Computed values

Co substituting for Ru at the Σ5 (210)[001] symmetric tilt grain boundary in CsCl-type RuAl (substituting for Ru 1.5 Å from the boundary plane, one solute atom per 1.19 nm²) was studied in DFT (r2SCAN) (remark: not checked against measurements), where its segregation energy from a substitutional site in bulk RuAl (negative if bound) equals 0.03 eV.